First-principles data

According to DFT-LDA, the (10-10) surface of Sc4IrCu2Al in R-3m (6.6 Å film) has an E_vac − E_F of 3.23 eV.

At the r2SCAN+rVV10 level, the MnFe₂Ni(112̄0) surface in P3m1, trigonal (film thickness 4.9 Å) shows an E_vac − E_F of 4.07 eV.

At the vdW-DF-C09 level, the (11-20) surface of BaGaAl in P-6m2 (17.7 Å film) shows an E_vac − E_F of 2.59 eV.

At the EV93 level, the (100) surface of Fe2Pt4Pd3 in C2/m (8.2 Å film) shows an E_vac − E_F of 4.08 eV.

At the DFT-LDA level, the InCrO₂(112̄0) surface in R3̄m, rhombohedral (film thickness 7.5 Å) shows an E_vac − E_F of 4.03 eV.

At the optPBE-vdW level, the La₆Ag₅Al(100) surface in Cmmm, orthorhombic (film thickness 7.9 Å) shows an E_vac − E_F of 3.28 eV.

According to GGA-PBEsol, the (11-20) surface of PdSn in P63/mmc (4.1 Å film) has an E_vac − E_F of 4.56 eV.

At the r2SCAN+rVV10 level, the HfRuPdGa(100) surface in I4̄m2, tetragonal (film thickness 10.5 Å) shows an E_vac − E_F of 4.30 eV.

At the r2SCAN+D3(BJ)-ATM level, the Li₂CaGe(110) surface in Fm3̄m, cubic (film thickness 13.9 Å) (remark: doubtful) shows an E_vac − E_F of 2.80 eV.

At the r²SCAN level, the WB₄(101̄0) surface in P6₃/mmc, hexagonal (film thickness 10.2 Å) shows an E_vac − E_F of 5.38 eV.

At the GGA-PBEsol level, a film with its surfaces parallel to the (112̄0) planes of Ba₂MgAu₆Al (film thickness ~10 Å, plane indexed on the ordered lattice, Cu replacing the outermost Au atoms) shows an E_vac − E_F of 3.84 eV.

At the r²SCAN level, the (010) surface of Au2ZnAl2 in Pmmn (10.8 Å film) shows an E_vac − E_F of 4.64 eV.

According to GGA-PBEsol, a film with its surfaces parallel to the (100) planes of V₂MoAu (film thickness ~9 Å, plane indexed on the ordered lattice, Pt replacing the outermost Au atoms) has an E_vac − E_F of 4.14 eV.

At the DFT-LDA level, a film with its surfaces parallel to the (110) planes of Ta₃In (around 7 Å in thickness) shows an E_vac − E_F of 4.98 eV.

At the r2SCAN+D3(BJ)-ATM level, a neutral P-on-Ge antisite in a sheet of GeP (48-atom cell) shows an E_vac − E_F of 4.24 eV.

At the r2SCAN+SOC level, the (100) surface of SrCuGaN in P4/nmm (15.0 Å film) shows an E_vac − E_F of 2.74 eV.